O vacancy with added H near the amorphous Al2O3/amorphous In3GaZn2O8 interface, depth in a-In3GaZn2O8 = 0.6 Å, relative to interface 2 by DFT-r2SCAN (remark: one site in one model; a lower structure may be missing; not checked against measurements) => binding energy (positive if bound) relative to a free H atom (Fermi level at the CBM of amorphous In3GaZn2O8) 2.93 eV
W on Ga's site with added H near the interface of amorphous Al2O3 on amorphous InGaZnO4, 0.5 Å into the amorphous InGaZnO4 from interface 1 by DFT-r2SCAN (remark: one site in one model; includes a wider rearrangement of the stack; the passivant doesn't stay bonded at the defect; not checked against measurements) => binding energy (positive if bound) relative to a free H atom (charge +3 before and after) 0.80 eV, binding energy (positive if bound) relative to a free H atom (Fermi level at the VBM of amorphous InGaZnO4) 3.81 eV, binding energy (positive if bound) relative to a free H atom (Fermi level at mid-gap of amorphous InGaZnO4) 3.06 eV, binding energy (positive if bound) relative to a free H atom (Fermi level at the CBM of amorphous InGaZnO4) 2.30 eV